DFT (PBEsol) run on Ti3NiSi4 in Pm, No. 6 (remark: doubtful: the average over energy may be far from the value at the Fermi level itself, and can even change the other way) finished: density of states within about 0.4 eV of the Fermi level = 0.518 states/eV per atom
DFT (PBE) run on wurtzite MgO in P6_3mc, No. 186, Vac_{O} (q = 0) defect, 36-atom cell finished: mean outward shift of the defect site's first shell of neighbours = 0.006 Å, largest shift of a host atom = 0.039 Å
DFT (PBEsol) run on CdHgZnTe3 in P3m1, No. 156, In_{Cd} defect, 1 in 4 finished: computed gap between filled and empty levels = 0.000 eV
HSEsol run on InI, (001)-oriented slab, about 12 Å thick, with Au for the outermost In finished: ionization potential = 6.00 eV
DFT (PBE) run on CdZnO2(11-20) in R3m, No. 160, 3.4 Å film finished: electron affinity = 3.97 eV
DFT-LDA run on GeSiO4 in Pc, No. 7, Ga_{Si} defect, 1 in 4 finished: net spin moment of the cell = 1 μB, largest spin moment on one atom = 0.157 μB
DFT (PBE) run on SrSi, (100)-oriented slab, about 9 Å thick finished: work function = 3.22 eV
DFT-LDA run on ZrHf3O8(010) in Cmmm, No. 65, 6.9 Å film finished: electron affinity = 4.03 eV
MACE-MPA-0 (machine-learned potential) run on SrTaNO2 in Pmc2_1, No. 26 finished: formation energy = -2.53 eV/atom
DFT (PBEsol) run on Ag3Cu3In2 in Pmm2, No. 25 (remark: doubtful) finished: lattice constant a = 2.913 Å, lattice constant b = 8.520 Å, lattice constant c = 5.331 Å
DFT (PBEsol) run on In3Al3P5As in P3m1, No. 156, Pb_{In} defect (site 3 of 3), 1 in 12 (remark: doubtful: the moment doesn't fit the electron count, so bands are partly filled on this k-mesh) finished: net spin moment of the cell = 0.556 μB, largest spin moment on one atom = 0.062 μB
optB88-vdW run on Ni3S4 in I4_1/amd, No. 141 finished: density of states within about 0.4 eV of the Fermi level = 0.627 states/eV per atom
DFT (PBEsol) run on L12 TiZn3 in Pm-3m finished: lattice constant a = 3.856 Å, density = 7.066 g/cm³, mean distance to the nearest neighbour = 2.727 Å, mean distance from Zn to its 12 nearest neighbours = 2.727 Å [experiment: a = 3.932 Å (Cu3Au type (L1_2), X-ray diffraction)]
DFT (PBE) run on K2MgMnF6(110) in C2/m, No. 12, 6.2 Å film finished: electron affinity = 1.69 eV
DFT (PBE) run on zinc-blende SnGe(110), 6.5 Å film, hydrogen-capped finished: electron affinity = 3.85 eV
MS2 run on Sn2SSe(11-20) in R-3m, No. 166, 4.1 Å film finished: ionization potential = 5.03 eV
DFT (PBEsol) run on InTe in I4/mcm, No. 140, Vac_{In} (q = 0) defect (4-fold site), 32-atom cell, In-rich finished: formation energy = 1.61 eV
revPBE run on TiSnO4, (010)-oriented slab, about 10 Å thick ({110} on the underlying tetragonal axes), with Se for the outermost O finished: density of states within about 0.2 eV of the Fermi level = 0.181 states/eV per atom
PET-OMat-S (machine-learned potential) run on VTiO4 in Cmmm, No. 65 finished: volume = 10.5 Å³/atom
DFT (PBE) run on CsNa2BO3, (100)-oriented slab, about 9 Å thick, with Se for the outermost O finished: mean distance to the nearest neighbour = 1.991 Å, height between the outermost atoms = 10.34 Å, distance from a replaced site to the nearest atom of the rest of the film = 2.180 Å
r2SCAN meta-GGA run on HfTiSi3Ge in Cm, No. 8, Vac_{Si} (q = 0) defect (next to 1 Ge, 1 Si and 4 Ti), 24-atom cell finished: density of states within about 0.4 eV of the Fermi level = 0.287 states/eV per atom
LDA+SOC run on TiSi, (010)-oriented slab, about 8 Å thick, with Hf for the outermost Ti finished: density of states within about 0.2 eV of the Fermi level = 0.627 states/eV per atom
vdW-DF run on 1T-TiSe2, nanosheet, 5 layers finished: density of states within about 0.2 eV of the Fermi level = 0.279 states/eV per atom
MACE-MPA-0 (machine-learned potential) run on chalcopyrite CuGaS2 in I-42d, No. 122, Ga_{i} (q = 0) defect, 32-atom cell, from the pure elements finished: formation energy = 2.63 eV